Si2Sn (P2/m), N_{Si} defect (site 2 of 4), site fraction 1/16 by r2SCAN+D3(BJ)-ATM → substitution energy 1.0 eV
Co3Sn2Ti2 (R3m), Ni_{Co} defect (site 3 of 3), site fraction 1/12 by PBEsol → substitution energy 0.0 eV
Mo3VS3Te5 (P1), W substituting for Mo (site 1 of 3), 1 in 6 by HSE06 (remark: doubtful: it includes the strain energy of another functional's geometry) → substitution energy 0.4 eV
AgBiCa (Cmc21), Mg_{Ag} defect, site fraction 1/8 by HSE06 (remark: doubtful: it includes the strain energy of another functional's geometry) → substitution energy 0.5 eV
Co3CrMg2S8 (R-3m), Zn_{Co} defect, site fraction 1/6 by r2SCAN+rVV10 (remark: not the ground state) → substitution energy 0.6 eV
AlC2Ta3 MAX phase, Hf_{Ta} defect (3-fold site), site fraction 1/24 by PBEsol → substitution energy -0.3 eV
alpha-mercury sulfide, Mo_{Hg} defect, site fraction 1/12 by r2SCAN (remark: doubtful: it includes the strain energy of another functional's geometry) → substitution energy 1.0 eV
Mo5N6W (R32), Zr_{Mo} defect (site 1 of 3), site fraction 1/20 by PET-MAD-S 1.6 (machine-learned potential) → substitution energy -2.8 eV
titanium trisulfide (TiS3) (P21/m), Ir_{Ti} defect, site fraction 1/8 by rVV10 → substitution energy 4.6 eV
Cu2Te3Zr (C2/m), Br_{Te} defect (next to 2 Cu and 2 Zr), site fraction 1/12 by HSE06 (remark: doubtful: it includes the strain energy of another functional's geometry) → substitution energy 0.2 eV
BeCdSe2 (Pna21), Bi_{Se} defect (site 1 of 2), site fraction 1/16 by r2SCAN → substitution energy 3.4 eV
Mg3Cu8Zn (Cm), Ag substituting for Cu (site 3 of 4), 1 in 24 by LDA (remark: doubtful: it includes the strain energy of another functional's geometry) → substitution energy 0.4 eV
Cd4S3Te (R3m), As_{S} defect (site 2 of 3), site fraction 1/12 by MACE-MPA-0+D3(BJ) (machine-learned potential) → substitution energy 1.6 eV
Se3TeZn4 (Pmm2), Bi_{Te} defect, site fraction 1/4 by optB86b-vdW (remark: doubtful: it includes the strain energy of another functional's geometry) → substitution energy 1.5 eV
Co3Sc4Zn (P4/mmm), Al_{Zn} defect, site fraction 1/4 by r2SCAN (remark: doubtful) → substitution energy -0.3 eV
theta-CuGa2, Zn_{Cu} defect, site fraction 1/8 by MACE-MPA-0 (machine-learned potential) → substitution energy 0.3 eV